Computed values

trigonal LuHBrI (P-3m1, trigonal) (P-3m1 atomic arrangement with 10% mixed pairs) was studied in HSE06+D3, where its cell parameter a equals 3.832 Å, its c equals 15.07 Å, its ρ equals 6.635 g/cm^3 and its avg. NN distance r_NN equals 2.586 Å.
orthorhombic ordered Mo0.75W0.25Te2 (Imm2, orthorhombic) (+1.5% (010) biaxial strain) was studied in r²SCAN+rVV10, where its cell parameter a equals 3.600 Å, its b lattice parameter equals 28.19 Å, its c equals 6.235 Å, its ρ equals 7.833 g/cm^3, its avg. NN distance r_NN equals 2.734 Å and its d_min(Te–first shell) equals 2.732 Å.